First-principles data

Calculations on a neutral Li vacancy in MgLiCl₂Br (P2₁/m, no. 11) (30-atom cell) with DFT (r2SCAN) yield a M_tot per cell of 1 Bohr magnetons and a largest single-site spin moment (m_max) of 0.250 Bohr magnetons.

Calculations on a neutral Cd vacancy in ilmenite CdSnO3 (R-3) (40-atom cell) with Hartree-Fock yield a M_tot per cell of 2 Bohr magnetons and a largest single-site spin moment (m_max) of 0.713 Bohr magnetons.

With HSEsol, we obtain for Lu substituting for Ag in chalcopyrite AgAlS2 (I-42d) (1 in 8) (remark: doubtful) a M_tot per cell of 0.753 Bohr magnetons and a largest single-site spin moment (m_max) of 0.135 Bohr magnetons.

With r²SCAN-L, we obtain for a neutral K vacancy in potassium tetraiodoaurate(III) (P2₁/c, no. 14) (24-atom cell) a M_tot per cell of 1.015 Bohr magnetons and a largest single-site spin moment (m_max) of 0.123 Bohr magnetons.